Simulation summary

a-InGaO (In:Ga = 1:5), In atom (with a share of the trapped electrons; neighbours O at 2.14, 2.20 and 2.22 Å; nearest metal Ga at 2.70 Å; 2.21 Å from the defect) at an O vacancy holding one H (charge -1; as H on metal; the missing O was bonded to 1 In and 2 Ga; nearest metals Ga at 1.6 Å, Ga at 2.0 Å, In at 2.2 Å, Ga at 3.3 Å and Ga at 3.3 Å) by HSE06 on r2SCAN geometries (remark: such values missed their lab check, which had only other elements; a learned potential made the glass; metals trap two of the electrons, and in HSE06 such forms are almost never as stable as charge +1) => C_Q(¹¹⁵In) -397 MHz, η_Q 0.34
initially bare Pd(111), after adsorbing 3.8 O per nm², reaction H2O(g) → O(surface) + H2(g), 0.79 nm² cell by rev-vdW-DF2//r2SCAN+rVV10 (remark: r2SCAN+rVV10 missed its lab check; its electronic state is in doubt; r2SCAN+rVV10's magnetism here may be an artefact) => average reaction energy from zero to this coverage 1.02 eV